Computed values

When a sheet of WMoS4 (+1% biaxial strain in its plane) is calculated with r2SCAN, the hole mass (harmonic mean over directions) is 1.955 m_e, the energy relative to the unstrained cell is 3.068 meV/atom and the mean in-plane stress, positive in tension is 1.768 N/m.
We ran PBE on Y3Sc4InN8 (Pm) and found that its hole mass (harmonic mean over directions) is 0.439 m_e.
When Mg₂Cd₃SeTe₄ (R3m) is calculated with vdW-DF-cx, the hole mass (harmonic mean over directions) is 0.273 m_e.
When Ba₄InNbO₈ (C2/m) (at a pressure of 3 GPa) is calculated with r2SCAN (remark: doubtful), the hole mass (harmonic mean over directions) is 1.701 m_e.
When InGaO₃ II (uniaxial strain ∥ [0001]: +3%, transverse dimensions constant) is calculated with PBEsol (remark: doubtful), the hole mass (harmonic mean over directions) is 1.686 m_e.
We ran AM05 on a freestanding sheet of AsSbSTe₂ and found that its hole mass (harmonic mean over directions) is 0.554 m_e.
When perovskite SrTaNO2 (I4/mcm) is calculated with PBEsol, the hole mass (harmonic mean over directions) is 0.371 m_e.
We ran PBEsol on Pb2ScNbO6 (Amm2) (+1% uniaxial strain along [100]) and found that its hole mass (harmonic mean over directions) is 0.583 m_e, its energy relative to the unstrained cell is 0.670 meV/atom and its uniaxial stress, positive in tension is 1.732 GPa.
When HfZrTi₂O₈ (Pmmm) (+1% (001) biaxial strain) is calculated with r2SCAN, the hole mass (harmonic mean over directions) is 2.267 m_e, the energy relative to the unstrained cell is 4.169 meV/atom and the mean in-plane stress, positive in tension is 5.623 GPa.
We ran PBEsol on BaSrHf₂O₆ (Amm2) and found that its hole mass (harmonic mean over directions) is 0.871 m_e.
We ran LDA on YSbO₄ (I4₁/amd) (remark: doubtful) and found that its hole mass (harmonic mean over directions) is 2.628 m_e.
We ran PBE on Mg₂ZrSnO₆ (P4/mmm) (remark: doubtful) and found that its hole mass (harmonic mean over directions) is 1.505 m_e.
We ran PBEsol on SrGa2O4 (Cc) and found that its hole mass (harmonic mean over directions) is 1.353 m_e.
We ran GLLB-SC on Mg₂CdCaSe₄ (Cm) (remark: doubtful) and found that its hole mass (harmonic mean over directions) is 1.631 m_e.
When Hf2SnSiO8 (I-4m2) (-1% biaxial strain in the (100) plane) is calculated with PBE (remark: doubtful), the hole mass (harmonic mean over directions) is 3.836 m_e.
We ran BLYP+D3 on CaCu₂O₄ (I4₁/a) (remark: doubtful) and found that its hole mass (harmonic mean over directions) is 4.978 m_e.
We ran LDA on Mg4TeSe3 (R3m) (-3% biaxial strain in the (0001) plane) and found that its hole mass (harmonic mean over directions) is 0.413 m_e, its energy relative to the unstrained cell is 13.15 meV/atom and its mean in-plane stress, positive in tension is -2.638 GPa.
When ThTi₂O₆ (C2/c) is calculated with PBEsol, the hole mass (harmonic mean over directions) is 2.323 m_e.
When CsTlTiF6 (P3m1) (-2% uniaxial strain along [11-20]) is calculated with PBEsol (remark: doubtful), the hole mass (harmonic mean over directions) is 2.587 m_e.
We ran PBE on ordered NaCl₀.₈I₀.₂ (P4/mmm) (remark: doubtful) and found that its hole mass (harmonic mean over directions) is 0.581 m_e.
When GeHf₃O₈ (C2) is calculated with WC (remark: doubtful), the hole mass (harmonic mean over directions) is 1.880 m_e.
When TiSiO₄ (Cmmm) is calculated with revPBE, the hole mass (harmonic mean over directions) is 1.844 m_e.
When Be₂Zn₃S₄Se (R3m) is calculated with PBEsol, the hole mass (harmonic mean over directions) is 0.408 m_e, the shear modulus (Hill average) is 39.44 GPa, the Young's modulus (Hill average) is 101.7 GPa, the elastic constant C11 is 131.6 GPa and the elastic constant C12 is 55.35 GPa.
When Cs2PdF6 (Fm-3m) (+2% uniaxial strain along [111], other dimensions held) is calculated with SCAN (remark: doubtful), the hole mass (harmonic mean over directions) is 5.602 m_e.